First-principles data

BaCaZn in I4mm by r2SCAN => density of states within about 0.2 eV of the Fermi level 0.983 states/eV per atom, mean Fermi velocity 3.576 10⁵ m/s